DFT results

r²SCAN run on Ag (silver) (Fm-3m), free-standing 1.31 nm diameter [111] nanowire, 55 atoms per repeat, 300 K, current along the wire, by projection on atomic spheres (remark: the k-mesh may miscount a channel) finished: fraction of the ballistic conductance carried by undercoordinated atoms = 64.0 %
rev-vdW-DF2 run on reaction Rh(Cp)* → Rh* + (Cp)* on Rh(111) (remark: this method puts whole depositions too far uphill) finished: reaction energy at infinite separation of the adsorbed species = 0.07 eV
r2SCAN with half a core hole run on amorphous In-Ga-Zn oxide (In:Ga:Zn = 1:3:2), O atom (of a hydroxyl; neighbours Ga at 1.85 Å (which has 4 O), Zn at 2.12 Å (5 O); H at 0.968 Å; 0.97 Å from the defect) at interstitial H (charge +1; as a hydroxyl; nearest metals Ga at 2.4 Å, Zn at 2.5 Å, Zn at 2.8 Å, Zn at 2.9 Å and Zn at 2.9 Å), 1 eV broadening, energy scale calibrated to ZnO's measured peak (remark: such values missed their lab check; a learned potential made the glass) finished: O K-edge absorption threshold (taken at a cross-section of 0.25 Mb) = 533.58 eV, spectral centroid E_c of the oxygen K-edge absorption in the range 528 to 548 eV = 540.09 eV, position of the 1st of 3 absorption peaks at the O K edge = 537.8 eV, hν at the 2nd of 3 O K-edge absorption maxima = 540.0 eV, position of the 3rd of 3 oxygen K-edge X-ray absorption peaks = 542.4 eV
harmonic transition-state theory on r2SCAN+rVV10//rev-vdW-DF2 run on the reaction MoO(C2H5)Cl3* → MoOCl3* + C2H5* on Mo(110) (remark: the same calculation in rev-vdW-DF2 missed its lab check on barriers; only an estimate, as no saddle converged) finished: log10 of the forward rate constant in s⁻¹ at 200 °C = 10.4, log10 of the forward rate constant in s⁻¹ at 300 °C = 10.8, log10 of the forward rate constant in s⁻¹ at 400 °C = 11.1, base-10 logarithm of the per-site reverse rate constant in s⁻¹ at 300 °C and unit coverages = -1.0